Simulation summary

gas-phase silylation Ir(C2H4)2Cp + SiH4 → Ir(C2H4)2(SiH3) + CpH; ωB97X-D3(BJ); reaction entropy at 298 K and 1 bar: 43.9 J/(mol K); zero-point contribution to the reaction enthalpy: 1.4 kJ/mol
gas-phase reaction IrI3 → IrI2 + I; rev-vdW-DF2//PBE0-D3(BJ) (remark: not checked against measurements; a ground state's spin is unsure; spin-orbit coupling is treated only roughly); reaction enthalpy at 298 K: 205.8 kJ/mol
InGaZnO4 in a low-density amorphous state at 5.24 g/cm³, In atom (with a share of the trapped electrons; neighbours O at 2.09, 2.14 and 2.18 Å; nearest metal In at 2.90 Å; 3.9 Å from the defect) at an O vacancy holding one H (charge -1; as H on metal; the missing O was bonded to 2 Ga and 1 Zn; nearest metals Ga at 1.8 Å, Ga at 1.9 Å, Zn at 2.4 Å, Zn at 3.1 Å and Zn at 3.3 Å); r2SCAN ΔSCF (remark: not checked against measurements; a learned potential made the glass; metals trap two of the electrons, and in HSE06 such forms are almost never as stable as charge +1; without the cell's charged background, about 0.2 eV higher per unit of positive charge); core-level In 3d binding-energy shift (relative to its element's mean in the defect-free film): -0.55 eV
the reaction Mo(cyclo[C(CHCH3)CHCHCHCHCH])* → Mo* + cyclo[C(CHCH3)CHCHCHCHCH]* on Mo(111); RPBE//rev-vdW-DF2 (remark: this method puts whole depositions too far uphill); reaction energy (each species adsorbed separately): 0.63 eV
silicon nitride (Si3N4), lattice N atom given an initial recoil energy, single run in a 182-atom β-Si3N4 supercell at 0 K, 14.3 eV primary knock-on atom on a threefold axis with 3 Si nearest neighbours, launched roughly 3° off [-1010], 50° from head-on with one of them, on a line missing the Si atom 1.1 Å ahead by 1.3 Å; RPBE on r2SCAN geometries (remark: not checked against measurements); energy stored in the relaxed damage: 5.84 eV
the reaction C2H4* → 2 CH2* on Si-terminated NbSi2(10-12); rev-vdW-DF2 (remark: not checked against measurements); reaction energy (each species adsorbed separately): -0.31 eV
Be-doped wurtzite GaN with 18.8% cation substitution and compensating N vacancies on 6.25% of N sites, unstressed, disorder represented by a single Ga39Be9N45 quasirandom cell; HSE06 on r2SCAN+rVV10 geometries (remark: this method missed its lab check); computed band gap (counting any defect levels): 2.33 eV
a shorted capacitor of tetragonal (P4mm) KNbO3 (001) between TiC(001) electrodes, 16 cation planes thick, ending in NbO2 below and KO above, rock-salt TiC strained to fit the film, abrupt single-domain model, polarized toward the top interface; RPBE on r2SCAN+rVV10 geometries (remark: not checked against measurements; the electrode is strained by up to 8.1%; sensitive to the k-mesh; carriers spilled into the film in r2SCAN+rVV10, so barriers and fields reflect a pinned band edge, not the interface); out-of-plane electric field in the film (negative if it opposes the polarization): -1.9 MV/cm
rock-salt LuBi (Fm-3m); RPBE (remark: without dispersion, so weakly bound layers or chains may lie too far apart); lattice constant a: 6.305 Å [measured: a = 6.156 Å (NaCl type)]
gaseous GaH3(NCMe), name: (acetonitrile)trihydridogallium; CCSD(T)//ωB97X-D3(BJ) (remark: not checked against measurements); vertical ionization energy: 9.82 eV; adiabatic ionization energy: 8.75 eV; adiabatic electron affinity: 0.19 eV; anion vertical detachment energy: 1.57 eV
titanium disilicide (TiSi2) (Fddd), Ga_Si, chemical potentials bounded by the elemental phases or spontaneous vacancy formation, competing compounds not considered; PBEsol on r2SCAN geometries (remark: not checked against measurements); solution energy (Ti-rich, Ga from bulk Ga): -0.36 eV; solution energy (Si-rich, Ga from bulk Ga): 0.65 eV
clean NiAl(110) surface, bis(cyclopentadienyl)ruthenium adsorbed, 0.92 nm² supercell; optB88-vdW//r2SCAN+rVV10 (remark: not checked against measurements); molecular adsorption energy (negative if bound): -0.72 eV
HF adsorbed on bare Cu(111), coverage 1.14 per nm², intact; rev-vdW-DF2 (remark: the same calculation in r2SCAN+rVV10 missed its lab check); adsorption energy (negative if bound): -0.15 eV
ZrCl4 adsorbed on amorphous Al2O3 with 7.2 F per nm², coverage 0.90 per nm², intact; rev-vdW-DF2//r2SCAN+rVV10 (remark: not checked against measurements; one small patch, and a learned potential made the glass; the surface is metastable, as it has a lower form; a bond of the surface opens); adsorption energy (negative if bound): -1.25 eV
gas-phase reaction SiH(NMe2)3 + NH3 → SiH(NH2)(NMe2)2 + HNMe2; transition-state theory on r2SCAN-D4//PBE0-D3(BJ) (remark: not checked against measurements; the barrier from the reactants' complex may be much higher); log10 of the rate per molecule in s⁻¹ under 100 Pa of the co-reactant (200 °C): -9.3; log10 of the rate per molecule in s⁻¹ under 100 Pa of the co-reactant (300 °C): -7.4; log10 of the rate per molecule in s⁻¹ under 100 Pa of the co-reactant (400 °C): -6.1
aqueous cleavage of the Sn-O bond of Sn(OH)3-OSn(OH)2CH3 (a cluster model of a tin-oxo resist) by HF2⁻, 3 additional explicit water molecules, 1 M etchant, alternative to the lowest pathway found, incoming group binds to the metal first; r2SCAN-D4/SMD//B3LYP-D4 (remark: this method missed its lab check; the metal has fewer neighbors than in many solids, so may react far more easily than its film; the metal may hold too few waters; ωB97M-V's barriers on metals are below measured ones; forms with a further bridge, which can be much lower, were left out); Gibbs energy barrier at 25 °C (largest rise from the reactants or any minimum reached first): 56.5 kJ/mol
amorphous ternary oxide containing indium and zinc in a mole ratio of 5 to 1, O atom (neighbours In at 2.11 Å (which has 5 O), In at 2.13 Å (6 O), In at 2.30 Å (5 O), In at 2.38 Å (6 O); 1.7 Å from the defect) at an O vacancy (charge +2; the missing O was bonded to 3 In; nearest metals In at 2.0 Å, In at 2.3 Å, In at 2.7 Å, In at 3.2 Å and In at 3.3 Å); r2SCAN ΔSCF (remark: not checked against measurements; a learned potential made the glass; without the cell's charged background, about 0.2 eV higher per unit of positive charge); core-level O 1s binding-energy shift (relative to its element's mean in the defect-free film): 0.63 eV
amorphous ternary oxide containing gallium and zinc in a mole ratio of 1 to 2, O atom (bonded to 4 Zn; 2.93 Å from the defect) at interstitial H (charge -1; as a hydroxyl; nearest metals Zn at 2.4 Å, Ga at 2.4 Å, Zn at 2.4 Å, Zn at 2.7 Å and Zn at 2.7 Å); HSE06 on r2SCAN geometries (remark: such values missed their lab check; a learned potential made the glass; metals trap two of the electrons, and in HSE06 such forms are almost never as stable as charge +1; the sign means little, as η is near 1); quadrupole coupling C_Q of ¹⁷O: -1.69 MHz
the gas-phase dissociation n-C4F9⁻ → C2F5⁻ + C2F4, parent molecule: nonafluorobutyl radical; ωB97M-V//ωB97X-D3(BJ) (remark: not checked against measurements); dissociation energy at 0 K: 1.78 eV
Al-substituted Si3Ge (P-4m2, 2.08% of Si atoms replaced, dopant density 7.5×10²⁰ cm⁻³), ordered alloy, periodic array of neutral dopants, site beside 2 Si and 2 Ge, at the undoped r2SCAN lattice, site symmetry mm2, no spin-orbit coupling; TASK on r2SCAN geometries (remark: not checked against measurements; another form is close in energy, and other methods may prefer it); Fermi level below the valence band edge (undoped host with as many holes in jellium): 0.317 eV
interstitial H in amorphous Ga-Zn-O with an Ga/Zn atomic ratio of 2/1, charge -1 (hydroxyl), O–Ga bond lengths 1.87 and 2.03 Å, H to next O 2.38 Å; r2SCAN (remark: a learned potential made the glass; this method's wavenumbers just missed their lab check); harmonic O-H stretch wavenumber: 3647 cm-1; O-H bond length: 0.971 Å; Bader charge of H: 0.60 e
isolated neutral Li–Zn diatomic system, lowest potential curve found, separated-atom asymptote set to zero; scalar-relativistic LDA (remark: not checked against measurements); interaction energy (0.07 Å apart): 10995.7 eV; interaction energy (0.1 Å apart): 6441.7 eV; interaction energy (0.125 Å apart): 4497.6 eV; interaction energy (0.15 Å apart): 3282.1 eV; interaction energy (0.2 Å apart): 1882.5 eV; interaction energy (0.25 Å apart): 1154.6 eV
B3-type GaN with cation-site occupancies of 16.7% Ca and 16.7% Si, unstressed, disorder represented by a single Ga32Ca8Si8N48 quasirandom cell; HSE06 on r2SCAN+rVV10 geometries (remark: this method missed its lab check); computed band gap (counting any defect levels): 2.70 eV
bixbyite In2O3 (Ia-3), Cu on In's site, on the In site with 6 O neighbours at a mean 2.19 Å, net spin 2 μB at charge 0 and 1 μB at charge -1, in a metastable form at charge 0; DD-r2SCAN + one-dimensional multiphonon theory with HSE06 coupling (remark: the host also self-traps holes; from an extrapolated curve; other routes probably dominate; near or past the s-wave limit, so it only shows fast capture; such values missed their lab check badly, and real capture can be far faster); direct multiphonon capture cross-section at 300 K (hole capture at charge -1): 9.4e-17 cm²